DFT results

At the r2SCAN+rVV10 level, an isolated Pt adatom on monolayer WSe2 under 3% biaxial tensile strain shows a nearest-neighbour distance to Se at the saddle point for the most facile hop of 2.40 Å, a transition-state height above the clean surface's topmost atom, for the lowest-barrier hop of 1.57 Å, a Bader charge at the transition state for the most favourable hop of -0.09 e and an abs(m_s) of the adatom from Hirshfeld partitioning, saddle point of the lowest-barrier hop of 0.00 μ_B.
At the r2SCAN+rVV10 level, an individual oxygen adatom on the surface of monolayer 1T-PtSe2 shows a nearest-neighbour distance to Se at the saddle point for the most facile hop of 1.86 Å, a transition-state height above the clean surface's topmost atom, for the lowest-barrier hop of 1.16 Å, a Bader charge at the transition state for the most favourable hop of -0.89 e and an abs(m_s) of the adatom from Hirshfeld partitioning, saddle point of the lowest-barrier hop of 0.03 μ_B.